Calculations on Ba$_3$Fe$_2$O$_7$ (I4/mmm, No. 139) with r2SCAN+U yield a calculated band gap of 0.00 eV.